First-principles data

DFT-HSE06 run on c-boron nitride, vacancy–carbon complex (VN–CB), in its lowest form at each charge (remark: the pair may not be bound; not checked against measurements) finished: (+2/+1) charge transition level above the VBM at -1.5% hydrostatic volume change = 2.469 eV, (+2/+1) charge transition level above the VBM at +1.5% hydrostatic volume change = 2.582 eV, charge transition level ε(+2/+1) relative to the VBM at -2% biaxial strain in the (001) plane, most favorable defect orientation = 2.294 eV, charge transition level ε(+2/+1) relative to the VBM at +2% biaxial strain in the (001) plane, most favorable defect orientation = 2.459 eV, defect level E(+2/+1) − Ev in the most stable orientation, uniaxially stressed along [110] to -1% strain = 2.390 eV, defect level E(+2/+1) − Ev in the most stable orientation, uniaxially stressed along [110] to +1% strain = 2.457 eV
PBEsol ΔSCF on r2SCAN+rVV10 geometries run on bare W(110), C atom (in C6H5CoO; bonded to O and Co, and to 3 W of the surface) of reacted CoCp(CO)2 (split into C6H5CoO (on W) and CO (on W)), coverage 0.88 per nm² (remark: its lab check passed, but had no case like this; other products may be lower) finished: carbon 1s electron binding energy below the Fermi level after calibration against a single experimental peak = 284.60 eV
optB88-vdW//r2SCAN+rVV10 run on a-HfO2 with an OH site density of 6.7 sites/nm², reaction O-H* + HfCp2Me2 → O-Hf(C5H5)2Me* + CH4 (HfCp2Me2 = bis(cyclopentadienyl)dimethylhafnium) at a full inhibitor layer of acetylacetone (enol) (bound by Hacac + OH* → C5H7O2* + H2O; 3.3 per nm²), less one molecule per cell,, 1.19 nm² cell (remark: not checked against measurements; one patch of a glass that a learned potential made; the separated products may be too high) finished: ΔEr for non-interacting reactants going to non-interacting products = -0.33 eV
r2SCAN+rVV10 run on initially clean bixbyite In2O3(111) with 6.8 O atoms per nm² each replaced by 2 Br, 1.78 nm² cell (remark: a rebuilt layer, which a real surface needn't reach) finished: pre-modification mean Bader charge of surface In that becomes bonded to 1 added Br = 1.93 e, average Bader charge on surface In atoms with 1 added Br, after surface modification = 1.88 e, pre-modification average In–O back-bond distance (bonds that remain unbroken) at surface In sites that bind 1 added Br = 2.187 Å, ⟨d(In–O)⟩ of the intact back bonds after modification for surface In bonded to 1 of the added Br atoms = 2.160 Å
r2SCAN+rVV10 run on amorphous Si3N4 with 4.3 NH2 and 4.3 NH per 100 Å² of surface, reaction W(CO)6 → W(CO)5* + CO, 1.16 nm² cell (remark: its edge-sharing tetrahedra may be unusually reactive; one patch of a glass that a learned potential made; the slab has a lower form) finished: W–N bond length of the newly formed bond in the product = 2.35 Å
rev-vdW-DF2 with HSE06 band edges run on wurtzite aluminum nitride, substitutional boron on the nitrogen site (BN), with the pure elements as reservoirs (remark: not checked against measurements) finished: formation energy with the Fermi level at midgap = 7.33 eV, ground-state defect charge for EF − EV = Eg/2 = 0.00 e
ωB97X-D3(BJ) run on gaseous IrOCl2, name: dichlorooxoiridium finished: charge on the Ir atom from Hirshfeld population analysis (HPA) = 0.38 e, charge on the O atom from Hirshfeld population analysis (HPA) = -0.17 e, net charge on each Cl atom from Hirshfeld population analysis = -0.10 e, Hirshfeld spin population on the Ir atom = 0.58, Hirshfeld spin population on the O atom = 0.37, Hirshfeld atomic spin population of each Cl = 0.02
RPBE//rev-vdW-DF2 run on NH2 adlayer on the Si-terminated TaSi2(10-12) surface, 1.53 nm² cell (remark: not checked against measurements; the surface itself rearranges) finished: E_f per adsorbate at 5.9 nm⁻² (average, referenced to NH3(g) and H2(g)) = -0.41 eV, E_f per adsorbate at 7.9 nm⁻² (average, referenced to NH3(g) and H2(g)) = -0.34 eV, E_f per adsorbate at 9.8 nm⁻² (average, referenced to NH3(g) and H2(g)) = -0.16 eV, E_f per adsorbate at 11.8 nm⁻² (average, referenced to NH3(g) and H2(g)) = -0.02 eV, E_f per adsorbate at 15.7 nm⁻² (average, referenced to NH3(g) and H2(g)) = 0.27 eV
RPBE//rev-vdW-DF2 run on the reaction SiF3I* → SiF2I* + F* on Si-terminated IrSi(011) (axes b < a < c) (remark: the path may rise further; only an estimate, as no saddle converged; further bonds break past the saddle; the reactant is unbound in this method, so this means little) finished: forward barrier Ea,fwd, referenced to the adsorbed reactant = 0.69 eV
LC-ωPBE-D3(BJ)/SMD//B3LYP-D4 run on aqueous-phase reaction H2O + Si(NH2)3(N(CH3)2) → CH3(NHCH3) + Si(OH)(NH2)3, undissociated molecules at 1 mol/L in pure water, no explicit solvent (remark: checked against only a few measurements) finished: Gibbs free energy change for the reaction at 25 °C = -64.7 kJ mol⁻¹
PBEsol ΔSCF on r2SCAN+rVV10 geometries run on clean (110) surface of molybdenum, C atom (in C3H7Si; bonded to 2 H and 2 C) of reacted Si(nPr)Cl3 (split into C3H7Si (on Mo) and 3 × Cl (on Mo)), coverage 0.89 per nm² (remark: not checked against measurements; other products may be lower; a charge-transfer final state, so the main line may lie higher) finished: core-level C 1s binding-energy shift (relative to C bonded to 2 H and 2 C in gaseous Si(nPr)Cl3, after adding the adsorbate-free surface's work function) = -1.58 eV
r2SCAN on HSE06 geometries run on diamond cubic silicon, fluorine–gold complex (F_{i}–Au_{Si}), charge +1, spin 1/2, about Cs symmetry, nucleus: Si with 4 Si at 2.34 to 2.36 Å, 5.79 Å from the atom with the most spin finished: spin density integrated over the atom's Voronoi cell = 0.018 electrons
transition-state theory on HSE06-D3(BJ)//r2SCAN+rVV10 run on a-Al2O3 with an OH site density of 7.2 sites/nm², MoOF4 adsorbed on a full inhibitor layer of acetic acid (bound by AcOH + OH* → C2H3O2* + H2O; 5.4 per nm²), less one molecule per cell,, 1.11 nm² cell, gas at 10 Pa (remark: not checked against measurements; a better pose may have been missed; one patch of a glass that a learned potential made; the reference layer relaxed to a lower form; the slab has a lower form; with estimated vibrations) finished: log10 θ_mol,eq (fractional, non-reactive) at 400 °C = -6.3
PBE0-D3(BJ)/SMD//B3LYP-D4 with no outer waters run on aqueous conversion of [Cu(C3H4N2)(OH)(H2O)3]⁺ (square pyramidal, doublet, ligand bound by 1 ring N, protonated at ring N) to [Cu(C3H4N2)(OH)(H2O)4]⁺ (octahedral, doublet, ligand bound by 1 ring N, protonated at ring N), balanced by liquid water; ligand, in any protonation state: imidazole (remark: not checked against measurements) finished: standard Gibbs energy change at 25 °C = 8.6 kJ mol⁻¹
HSE06 + Boltzmann transport with a constant mean free path run on Ni2Ge (dinickel germanide) (P63/mmc, #194), r2SCAN structure (remark: the same calculation in r2SCAN missed its lab check; the lattice has imaginary phonons at 295 K in one or more functionals) finished: weak-field ordinary Hall coefficient at 295 K with the magnetic field along the a axis = 0.716 ×10⁻¹⁰ m³/C, low-field ordinary Hall coefficient RH at 295 K for B ∥ c = 1.08 ×10⁻¹⁰ m³/C, ordinary Hall coefficient R0 in the weak-field limit at 295 K, averaged over directions (negative for electron-like carriers) = 0.836 ×10⁻¹⁰ m³/C
r2SCAN+rVV10 run on ZnF2(110) surface, ligand transfer F* + Hhfac → hfac* + HF, which hands hfac to a top Zn atom (originally bonded to 5 F), 1.65 nm² cell (remark: the product has a lower form) finished: reaction ZPE change, ΔZPE_rxn (separated products minus separated reactants) = -0.10 eV
r2SCAN+rVV10 run on atomic F adsorbed on bare C54-TiSi2(001), coverage 0.64 per nm² (remark: not checked against measurements; the thin slab distorts; the surface is metastable, as it has a lower form) finished: E_slab+ads − E_slab − E_ads,free = -5.69 eV, adsorption energy referenced to half a gas-phase F2 molecule = -4.83 eV
ωB97M-V/SMD//B3LYP-D4 run on second transition state in the aqueous cleavage of the B-O bond of B(OH)2-OB(OH)2 (a cluster model of B2O3) by acid hydrolysis with H3O⁺, 3 further explicit waters, etchant at 1 mol/L, associative path; at this point: H transfer finished: B-O WBO (bond to leaving group) = 0.61, q_IAO(central B) = 0.93 e, IAO charge q(O) of the leaving atom = -0.68 e
rev-vdW-DF2 run on α-cristobalite SiO2(101) with 4.9 NH2 per nm², band of the rock of CH3 bonded to C (mixed with the C-C stretch of CH3 bonded to C; the 3rd highest in wavenumber of 4 such; 2 modes per cell) at the reacting site after the step N-H* + Hf(NEtMe)4 → N-Hf(NEtMe)3* + HNEtMe, 1.6 nm² cell (remark: not checked against measurements; one of several forms of this termination; the product may have lower forms) finished: IR intensity per cell with the field normal to the surface = 16 km/mol
rev-vdW-DF2//r2SCAN+rVV10 run on initially clean Cu(111) after adsorption of 18.2 S atoms per nm², 0.66 nm² cell (remark: a rebuilt layer, which a real surface needn't reach; r2SCAN+rVV10 missed its lab check on level shifts) finished: electron work function = 5.69 eV, ΔWF vs. unmodified surface = 0.63 eV
B2GP-PLYP-D3(BJ)//ωB97X-D3(BJ) run on gaseous CH2FBr, name: bromofluoromethane (remark: not checked against measurements) finished: adiabatic electron affinity (AEA) with the anion as a loose complex of fragments = 0.70 eV, vertical electron detachment energy of the weakly bound anionic fragment complex = 3.56 eV
HSE06 + Boltzmann transport with a constant relaxation time run on Y2MgCu2 (P4/mbm), r2SCAN structure (remark: the same calculation in r2SCAN missed its lab check on Hall coefficients for a constant mean free path; the mean Hall coefficient's sign depends on the scattering that is assumed) finished: weak-field ordinary Hall coefficient at 295 K with the magnetic field along the a axis = 0.405 ×10⁻¹⁰ m³/C, low-field ordinary Hall coefficient RH at 295 K for B ∥ c = 0.978 ×10⁻¹⁰ m³/C, ordinary Hall coefficient R0 in the weak-field limit at 295 K, averaged over directions (negative for electron-like carriers) = 0.596 ×10⁻¹⁰ m³/C
PBEsol ΔSCF on r2SCAN+rVV10 geometries run on gaseous tin tetrachloride (SnCl4), Sn atom (bonded to 4 Cl), isolated molecule (remark: its calibration, in a metal, may not carry over) finished: Sn 3d5/2 binding energy (referenced to the vacuum level, calibrated to one measured line) = 494.72 eV
r2SCAN+rVV10 run on clean Ge(100) surface in the p(2×2) buckled-dimer reconstruction, etch step CHF3(g) → CHF2 (on 1 Ge) + F (on 1 Ge) (CHF3 breaking its C-F bond), 1.28 nm² cell (remark: not checked against measurements) finished: reaction barrier with respect to the adsorbed reactant = 0.98 eV, ETS relative to the separated reactants = 0.72 eV, backward reaction barrier = 2.04 eV, overall barrier (largest rise from any state to a later one) = 0.98 eV
harmonic transition-state theory on rev-vdW-DF2 run on reaction WF* + H* → W* + HF* on Si-terminated tetragonal WSi2(112) (remark: this method missed its lab check on barriers; a much lower path may exist) finished: lg(kf/s⁻¹) at 200 °C, site-normalised, unit coverages = -19.6, lg(kf/s⁻¹) at 300 °C, site-normalised, unit coverages = -13.9, lg(kf/s⁻¹) at 400 °C, site-normalised, unit coverages = -9.9, common logarithm of the rate constant of the back reaction in s⁻¹ per site, at 300 °C and unit coverages = 7.7
ωB97M-V//ωB97X-D3(BJ) run on the gas-phase dissociation VO(OH) → VO + OH (remark: not checked against measurements) finished: dissociation energy at 0 K = 4.56 eV
LAK run on MgZn2-type ZrRe2, r2SCAN structure finished: average Fermi velocity = 4.36 ×10⁵ m/s
r2SCAN+rVV10 run on bulk Ru (P63/mmc), etch reaction Ru(s) + 2 HCl(g) + 3 CO(g) → RuCl2(CO)3(g) + H2(g) finished: ΔE_overall per atom removed = -2.43 eV
B2GP-PLYP-D3(BJ)//ωB97X-D3(BJ) run on gaseous Zr(NEtMe), name: (ethylmethylamido)zirconium (remark: not checked against measurements; spin-contaminated; an electronic state is unsure) finished: negative-ion vertical detachment energy = 0.44 eV
DFT-r2SCAN run on (0001) hcp Ti/(110) bcc W heterojunction, listed from the bottom up, matched at 14:15 surface cells, strained by up to 1%, close-packed rows parallel (remark: this method missed its lab check; an idealized interface) finished: Wa for W over Ti = 5.22 J/m^2
RPBE run on nitrogen at the coincidence interface of iridium (111) with silicon-terminated 3C-SiC(111), one solute atom per 0.77 nm², matched at 4:3 surface cells, rotated by 30°, SiC strained by 1.9% and 1.9% (remark: not checked against measurements; an idealized interface, with no sites tried inside the SiC) finished: segregation energy at the most stable site, relative to an interstitial site in bulk Ir (negative = favorable segregation) = -1.67 eV
r2SCAN ΔSCF run on InGaZnO4 in a low-density amorphous state at 5.24 g/cm³, Zn atom (with a share of the trapped electrons; neighbours O at 1.97, 2.09 and 2.11 Å; nearest metal Ga at 2.49 Å; 1.76 Å from the defect) at an O vacancy (charge 0; the missing O was bonded to 1 In, 1 Ga and 1 Zn; nearest metals Ga at 1.4 Å, Zn at 1.8 Å, In at 2.2 Å, Zn at 3.0 Å and In at 3.5 Å) (remark: not checked against measurements; a learned potential made the glass) finished: XPS chemical shift ΔEb of the Zn 2p level relative to its mean in the defect-free film = -0.14 eV